In the lab, Sn (I41/amd) shows a Young's modulus of 53.94 GPa (polycrystal, 298 K). In the lab, Sn (tetragonal, I41/amd) shows a shear modulus of 20.4 GPa (polycrystal). At the GFN1-xTB (tight binding) level, hexagonal diamond Sn (P63/mmc) shows a polycrystalline shear modulus in the Voigt-Reuss-Hill approximation of 20.64 GPa, an isotropic Young's modulus in the Voigt–Reuss–Hill (VRH) scheme of 55.34 GPa, an elastic constant C11 of 87.93 GPa, an elastic constant C12 of 46.50 GPa, an elastic constant C13 of 39.19 GPa and an elastic constant C33 of 94.43 GPa.